Computed values

compound; space group; case; functional; result
ScPt2Pb; Cmcm; -; DFT-LDA; density of states within about 0.2 eV of the Fermi energy 0.477 states/eV per atom
MoNiAg2Al6; Amm2; -; SCAN; density of states within about 0.2 eV of the Fermi energy 0.279 states/eV per atom
La5As4Bi; I4/mmm; -; v2-sregTM; density of states within about 0.2 eV of the Fermi energy 0.074 states/eV per atom
Co2AuCu2In; P3m1; -; DFT (r2SCAN); "density of states within about 0.2 eV of the Fermi energy 0.784 states/eV per atom; electron spin polarization in an energy window around E_F -60.72 %; maximum local spin moment 1.567 Bohr magnetons"
WPt4; I4/m; -; vdW-DF-C09; density of states within about 0.2 eV of the Fermi energy 0.855 states/eV per atom
Sb2Te3; R-3m; +1.5% equibiaxial strain in (10-10); OFR2; density of states within about 0.2 eV of the Fermi energy 0.282 states/eV per atom
Sc2FeGa4Sn2; I4/mmm; +1.5% equibiaxial strain in (001); DFT (PBEsol); "density of states within about 0.2 eV of the Fermi energy 0.267 states/eV per atom; E(ε) − E(0) 4.178 meV/atom; average in-plane stress (tensile positive) 2.433 GPa"
EuRh2; Fd-3m; -3.6% equibiaxial strain in (001); WC; "density of states within about 0.2 eV of the Fermi energy 2.567 states/eV per atom; electron spin polarization in an energy window around E_F 76.06 %; maximum local spin moment 6.543 Bohr magnetons"
Ti3VMoN5; R3m; -; AM05; density of states within about 0.2 eV of the Fermi energy 0.518 states/eV per atom
Hf3Mn2Pd; P4/mmm; -; DFT (PBEsol); density of states within about 0.2 eV of the Fermi energy 0.563 states/eV per atom
Mo2As3; C2/m; +2% uniaxial strain parallel to [001]; r²SCAN+rVV10; "density of states within about 0.2 eV of the Fermi energy 0.360 states/eV per atom; E(ε) − E(0) 3.159 meV/atom; longitudinal stress in uniaxial tension (+) or compression (−) 3.075 GPa"
Mo2Ag2CuAl3; P4mm; -; DFT (PBEsol); "density of states within about 0.2 eV of the Fermi energy 0.517 states/eV per atom; Hill shear modulus 60.97 GPa; modulus of elasticity (Hill average) 161.7 GPa; C11 205.3 GPa; C12 162.2 GPa; C13 109.0 GPa"